| Formula | Case | Functional | Remark | Result |
|---|---|---|---|---|
| HfO2 (polar orthorhombic Pca2₁) doped with Sc on 12.5% of the cation sublattice and charge-balanced by vacancies on 3.12% of O sites | (001) film, biaxial strain ε = -2%, one quasi-random cation arrangement in a Hf28Sc4O62 cell | r2SCAN+rVV10 | not checked against measurements | mean static dielectric constant at fixed strain 20.0; out-of-plane static dielectric constant at fixed strain 22.6; average high-frequency dielectric constant ε∞ 4.68; low-frequency dielectric constant along [100], the long axis, at constant strain 17.8; static dielectric tensor component ε22 at constant strain 19.7; εc at fixed strain (static, polar axis) 22.6 |
| m-phase HfO2 (P21/c), uncompensated V_O site fraction 3.12% | in-plane lattice fixed to that of the (001)-oriented polar phase under -2% biaxial strain, own lowest-energy orientation, Hf32O62 supercell | DFT-PBEsol | not checked against measurements | mean static dielectric constant at fixed strain 17.8; out-of-plane static permittivity at fixed strain, long axis along the film normal and twofold axis in plane 15.1; average high-frequency dielectric constant ε∞ 5.53; minimum principal static dielectric constant (clamped, constant strain) 14.8; intermediate principal value of the clamped static dielectric tensor 18.8; largest principal static relative permittivity ε^S 19.8 |
| perovskite CaTiO3:La,Ga (1 La_Ca + 1 Ga_Ti per 8 f.u.) | constant-strain, single-domain values at 0 K for one stress-free quasirandom P1 structure, pseudocubic axes ordered a ≤ b ≤ c | DFT-PBEsol | the same calculation in r2SCAN+rVV10 missed its lab check; the cell is polar, so this may be a frozen ferroelectric's response; r2SCAN+rVV10 overestimates undoped CaTiO3's permittivity | mean static relative permittivity 163; a-axis static dielectric constant 143; static permittivity εb 180; static dielectric constant along c 166 |
| monoclinic (P21/c) HfO2 with Y on 12.5% of the cation sites and compensating vacancies on 3.12% of the O sites | stress-free, one quasi-random Hf28Y4O62 cell | DFT (LDA) | - | mean static dielectric constant at fixed strain 17.2; minimum principal static dielectric constant (clamped, constant strain) 14.8; intermediate principal value of the clamped static dielectric tensor 17.5; largest principal static relative permittivity ε^S 19.2 |
| tetragonal (P42/nmc) HfO2 with La on 3.12% of the cation sites and Ta on 3.12% of the cation sites | stress-free, one quasi-random Hf30LaTaO64 cell | r2SCAN+rVV10 | this method missed its lab check; the tetragonal cell is distorted, and is tetragonal only on average; functionals disagree widely | mean static dielectric constant at fixed strain 44.6; minimum principal static dielectric constant (clamped, constant strain) 19.4; intermediate principal value of the clamped static dielectric tensor 51.3; largest principal static relative permittivity ε^S 63.3 |
| monoclinic (P21/c) Hf0.5Zr0.5O2 with Y on 12.5% and Ce on 6.25% of cation sites and compensating vacancies on 3.12% of O sites | zero stress, one Hf13Zr13Y4Ce2O62 special quasirandom structure (SQS) | r2SCAN+rVV10 | the monoclinic phase is strongly distorted | mean static dielectric constant at fixed strain 19.4; minimum principal static dielectric constant (clamped, constant strain) 18.0; intermediate principal value of the clamped static dielectric tensor 18.9; largest principal static relative permittivity ε^S 21.4 |
| HfO2 (polar orthorhombic Pca2₁) doped with Ca on 6.25% of the cation sublattice and charge-balanced by vacancies on 3.12% of O sites | zero stress, one Hf30Ca2O62 special quasirandom structure (SQS) | DFT-PBEsol | - | mean static dielectric constant at fixed strain 22.0; low-frequency dielectric constant along [100], the long axis, at constant strain 19.9; static dielectric tensor component ε22 at constant strain 23.1; εc at fixed strain (static, polar axis) 23.0 |
| rocksalt MgO/BeO (111) superlattice | 2 and 1 cation planes in turn, stress-free, space group P1, pseudocubic axes a ≤ b ≤ c, single domain at 0 K and fixed strain | DFT-PBEsol | not checked against measurements; the rock-salt cell is probably only metastable; the rock-salt cell is far from its ideal form; functionals give different space groups; r2SCAN+rVV10 misses the rise in permittivity seen in real (Be,Mg)O films | mean static relative permittivity 9.38; out-of-plane static relative permittivity 9.83; a-axis static dielectric constant 9.38; static permittivity εb 9.45; static dielectric constant along c 9.31 |
| HfO2 (polar orthorhombic Pca2₁) doped with Ca on 3.12% of the cation sublattice and charge-balanced by vacancies on 1.56% of O sites | (111) film, biaxial strain ε = +3%, one quasi-random cation arrangement in a Hf31CaO63 cell | r2SCAN+rVV10 | not checked against measurements | mean static dielectric constant at fixed strain 25.8; out-of-plane static dielectric constant at fixed strain 24.5; average high-frequency dielectric constant ε∞ 4.65; low-frequency dielectric constant along [100], the long axis, at constant strain 20.8; static dielectric tensor component ε22 at constant strain 27.5; εc at fixed strain (static, polar axis) 29.2 |
| rutile-type TiO2 with 1 Zr substituted for Ti per 8 formula units | fully strained epitaxial (101) film on SnO2, P1 phase, ideal rutile axes, monodomain, T = 0 K, fixed strain | DFT (LDA) | the same calculation in r2SCAN+rVV10 missed its lab check; for one orientation of the dopants; the cell is polar, so this may be a frozen ferroelectric's response; undoped rutile TiO2 comes out much too soft | mean static relative permittivity 130; static out-of-plane permittivity 132; a-axis static dielectric constant 101; static permittivity εb 113; static dielectric constant along c 176 |
| P21/c ZrO2 with 6.25% of the cations replaced by Ti | film constrained in plane to the (001) net of the polar phase, biaxially strained by -1%, own lowest-energy orientation, alloy modeled by one Zr30Ti2O64 SQS | r2SCAN+rVV10 | not checked against measurements | mean static dielectric constant at fixed strain 20.6; out-of-plane static permittivity at fixed strain, long axis along the film normal and twofold axis in plane 16.9; average high-frequency dielectric constant ε∞ 5.03; minimum principal static dielectric constant (clamped, constant strain) 16.4; intermediate principal value of the clamped static dielectric tensor 22.2; largest principal static relative permittivity ε^S 23.1 |
| monoclinic (P21/c) Hf0.5Zr0.5O2 with Pb on 9.38% of the cation sites and compensating vacancies on 4.69% of the O sites | stress-free, one quasi-random Zr15Hf14Pb3O61 cell | r2SCAN+rVV10 | - | mean static dielectric constant at fixed strain 23.3; minimum principal static dielectric constant (clamped, constant strain) 19.9; intermediate principal value of the clamped static dielectric tensor 24.0; largest principal static relative permittivity ε^S 26.2 |
| Yb-doped monoclinic Hf0.5Zr0.5O2 (P21/c) with Yb on 12.5% of cation sites and charge-compensating vacancies on 3.12% of O sites | zero stress, one Hf14Zr14Yb4O62 special quasirandom structure (SQS) | DFT-PBEsol | - | mean static dielectric constant at fixed strain 18.4; minimum principal static dielectric constant (clamped, constant strain) 15.6; intermediate principal value of the clamped static dielectric tensor 18.9; largest principal static relative permittivity ε^S 20.6 |
| polar orthorhombic (Pca21) Hf0.5Zr0.5O2 with Co on 6.25% of the cation sites and compensating vacancies on 3.12% of the O sites | stress-free, one quasi-random Hf15Zr15Co2O62 cell | DFT-r2SCAN | - | mean static dielectric constant at fixed strain 23.6; low-frequency dielectric constant along [100], the long axis, at constant strain 20.4; static dielectric tensor component ε22 at constant strain 24.7; εc at fixed strain (static, polar axis) 25.7 |
| rutile modification of TiO2 | (100) film at +3% biaxial strain, space group Pnn2, the ideal rutile cell's axes, single domain at 0 K and fixed strain | r2SCAN+rVV10 with PBEsol's Born charges and ε∞ | this method missed its lab check; the cell is polar, so this may be a frozen ferroelectric's response; undoped rutile TiO2 comes out much too soft | mean static relative permittivity 172; static out-of-plane permittivity 138; a-axis static dielectric constant 138; static permittivity εb 249; static dielectric constant along c 128 |
| TiO2:Ba (rutile, 1 Ba_Ti + 1 V_O in 8 f.u.) | lowest-energy configuration found, relaxed at zero stress, space group Cm, ideal rutile axes a ≤ b, single domain, clamped, 0 K | DFT (LDA) | the same calculation in r2SCAN+rVV10 missed its lab check; the rutile cell is partly reconstructed; undoped rutile TiO2 comes out much too soft | mean static relative permittivity 23.8; a-axis static dielectric constant 22.7; static permittivity εb 22.7; static dielectric constant along c 26.0 |
| m-ZrO2 (P21/c) | on a (011) polar-phase template at -2% epitaxial strain, each phase in its own minimum-energy orientation | DFT-r2SCAN | not checked against measurements | mean static dielectric constant at fixed strain 22.3; static permittivity normal to the film (at fixed strain, with its long axis at about 45° to the film's normal, its twofold axis in the film's plane and the normal within its acute angle) 20.0; average high-frequency dielectric constant ε∞ 4.84; minimum principal static dielectric constant (clamped, constant strain) 17.2; intermediate principal value of the clamped static dielectric tensor 23.1; largest principal static relative permittivity ε^S 26.6 |
| tetragonal (P42/nmc) ZrO2 with Ge on 6.25% of the cation sites | clamped to the polar phase's (111) plane at +2% biaxial strain, in its own lowest orientation, one quasi-random Zr30Ge2O64 cell | DFT-r2SCAN | the same calculation in r2SCAN+rVV10 missed its lab check; the tetragonal cell is distorted, and is tetragonal only on average | mean static dielectric constant at fixed strain 35.5; out-of-plane static dielectric constant (constant strain, fourfold axis ~55° from the surface normal) 28.0; minimum principal static dielectric constant (clamped, constant strain) 19.4; intermediate principal value of the clamped static dielectric tensor 33.4; largest principal static relative permittivity ε^S 53.6 |
| cation-codoped polar orthorhombic HfO2 containing Sc (6.25% of cation sites) and W (3.12% of cation sites) | zero stress, one Hf29Sc2WO64 special quasirandom structure (SQS) | DFT-r2SCAN | - | mean static dielectric constant at fixed strain 22.5; low-frequency dielectric constant along [100], the long axis, at constant strain 19.6; static dielectric tensor component ε22 at constant strain 24.6; εc at fixed strain (static, polar axis) 23.2 |
| tetragonal (P42/nmc) ZrO2 with La on 6.25% of the cation sites and F on 3.12% of the anion sites | stress-free, one quasi-random Zr30La2O62F2 cell | DFT-r2SCAN | the same calculation in r2SCAN+rVV10 missed its lab check | mean static dielectric constant at fixed strain 56.9; minimum principal static dielectric constant (clamped, constant strain) 19.9; intermediate principal value of the clamped static dielectric tensor 70.1; largest principal static relative permittivity ε^S 80.5 |
| Ho-doped monoclinic Hf0.5Zr0.5O2 (P21/c) with Ho on 6.25% of cation sites and charge-compensating vacancies on 1.56% of O sites | zero stress, one Hf15Zr15Ho2O63 special quasirandom structure (SQS) | r2SCAN+rVV10 | - | mean static dielectric constant at fixed strain 18.1; minimum principal static dielectric constant (clamped, constant strain) 15.3; intermediate principal value of the clamped static dielectric tensor 18.7; largest principal static relative permittivity ε^S 20.2 |
| HfO2 (polar orthorhombic Pca2₁) doped with Ba on 3.12% of the cation sublattice and charge-balanced by vacancies on 1.56% of O sites | (001) film, biaxial strain ε = -2%, one quasi-random cation arrangement in a Hf31BaO63 cell | DFT-r2SCAN | not checked against measurements | mean static dielectric constant at fixed strain 20.3; out-of-plane static dielectric constant at fixed strain 21.9; average high-frequency dielectric constant ε∞ 4.71; low-frequency dielectric constant along [100], the long axis, at constant strain 18.3; static dielectric tensor component ε22 at constant strain 20.7; εc at fixed strain (static, polar axis) 21.9 |
| monoclinic (P21/c) HfO2 with Si on 3.12% of the cation sites and uncompensated vacancies on 1.56% of the O sites | stress-free, one quasi-random Hf31SiO63 cell | r2SCAN+rVV10 | not checked against measurements | mean static dielectric constant at fixed strain 17.4; average high-frequency dielectric constant ε∞ 4.67; minimum principal static dielectric constant (clamped, constant strain) 14.2; intermediate principal value of the clamped static dielectric tensor 17.7; largest principal static relative permittivity ε^S 20.3 |
| anatase TiO2 with 1 Ti replaced by Zr in a supercell of 8 formula units | (101) film at -2% biaxial strain, space group Cm, the ideal anatase cell's axes, single domain at 0 K and fixed strain | r2SCAN+rVV10 with PBEsol's Born charges and ε∞ | this method missed its lab check; the cell is polar, so this may be a frozen ferroelectric's response | mean static relative permittivity 43.8; static out-of-plane permittivity 65.0; a-axis static dielectric constant 62.1; static permittivity εb 43.7; static dielectric constant along c 25.6 |
| rutile-type TiO2 with 3 Sn substituted for Ti per 8 formula units | one quasi-random cell, stress-free, space group Imm2, the ideal rutile cell's axes a ≤ b, single domain at 0 K and fixed strain | r2SCAN+rVV10 with PBEsol's Born charges and ε∞ | this method missed its lab check; functionals give different space groups; the cell is polar, so this may be a frozen ferroelectric's response; undoped rutile TiO2 comes out much too soft | mean static relative permittivity 50.2; a-axis static dielectric constant 52.6; static permittivity εb 52.6; static dielectric constant along c 45.4 |
| perovskite SrTiO3 with 2 Y substituting for Sr and 1 Sr vacancy per 8 formula units | lowest arrangement found, stress-free, space group Pmm2, pseudocubic axes a ≤ b ≤ c, single domain at 0 K and fixed strain | r2SCAN+rVV10 with PBEsol's Born charges and ε∞ | this method missed its lab check; the cell is polar, so this may be a frozen ferroelectric's response; omits the quantum motion that keeps real SrTiO3 non-polar | mean static relative permittivity 60.0; a-axis static dielectric constant 76.2; static permittivity εb 80.1; static dielectric constant along c 23.6 |
| CaHfO3 (perovskite) | biaxially strained (110) film, ε = -2%, Pnma structure, apc ≤ bpc, single domain, clamped (constant strain), T = 0 K | r2SCAN+rVV10 with PBEsol's Born charges and ε∞ | not checked against measurements | mean static relative permittivity 24.0; static out-of-plane permittivity 23.5; a-axis static dielectric constant 22.9; static permittivity εb 22.9; static dielectric constant along c 26.3 |
| perovskite SrTiO3 with 1 Zn for Sr in 4 formula units | stress-free, space group Pm, pseudocubic axes a ≤ b ≤ c, single domain at 0 K and fixed strain | DFT (LDA) | the same calculation in r2SCAN+rVV10 missed its lab check; the cell is polar, so this may be a frozen ferroelectric's response; omits the quantum motion that keeps real SrTiO3 non-polar | mean static relative permittivity 57.5; a-axis static dielectric constant 59.4; static permittivity εb 86.8; static dielectric constant along c 26.4 |
| P21/c Hf0.5Zr0.5O2 with 12.5% of the cations replaced by Ce | zero stress, one Hf14Zr14Ce4O64 special quasirandom structure (SQS) | DFT-r2SCAN | - | mean static dielectric constant at fixed strain 20.7; minimum principal static dielectric constant (clamped, constant strain) 17.8; intermediate principal value of the clamped static dielectric tensor 21.2; largest principal static relative permittivity ε^S 23.3 |
| ZrO2 (polar orthorhombic Pca2₁) doped with Al on 6.25% of the cation sublattice and charge-balanced by vacancies on 1.56% of O sites | (001) film, biaxial strain ε = -1%, one quasi-random cation arrangement in a Zr30Al2O63 cell | DFT-r2SCAN | not checked against measurements | mean static dielectric constant at fixed strain 29.4; out-of-plane static dielectric constant at fixed strain 39.5; average high-frequency dielectric constant ε∞ 4.92; low-frequency dielectric constant along [100], the long axis, at constant strain 21.0; static dielectric tensor component ε22 at constant strain 27.7; εc at fixed strain (static, polar axis) 39.5 |
| tetragonal (P42/nmc) ZrO2 with Cd on 3.12% of the cation sites and compensating vacancies on 1.56% of the O sites | stress-free, one quasi-random Zr31CdO63 cell | DFT-r2SCAN | the same calculation in r2SCAN+rVV10 missed its lab check | mean static dielectric constant at fixed strain 54.4; minimum principal static dielectric constant (clamped, constant strain) 19.3; intermediate principal value of the clamped static dielectric tensor 70.5; largest principal static relative permittivity ε^S 73.5 |
| 3.12 cat.% La + 3.12 cat.% Al co-doped tetragonal HfO2 (P42/nmc) with compensating O vacancies on 1.56% of O sites | zero stress, one Hf30LaAlO63 special quasirandom structure (SQS) | DFT-PBEsol | the same calculation in r2SCAN+rVV10 missed its lab check; the tetragonal cell is distorted, and is tetragonal only on average | mean static dielectric constant at fixed strain 28.7; minimum principal static dielectric constant (clamped, constant strain) 25.3; intermediate principal value of the clamped static dielectric tensor 27.0; largest principal static relative permittivity ε^S 33.9 |